Crystal	Space group	Method	Result
Al4O3(AsO4)2	P-1	PBE	density 4.12 g/cm³; energy above competing phases 70 meV/atom; cohesive energy 5.38 eV/atom
Na₃P₁₁	Pbcn, #60	HSE06	computed least direct gap 2.65 eV; density 2.07 g/cm³; energy above competing phases -5 meV/atom
RaAc₂O₄	Fd3̄m, #227	HSE06	volume 23 Å³ per atom
SrAcNI₂	C2/m, #12	r²SCAN+rVV10	density 5.75 g/cm³; energy above competing phases 11 meV/atom; cohesive energy 4.39 eV/atom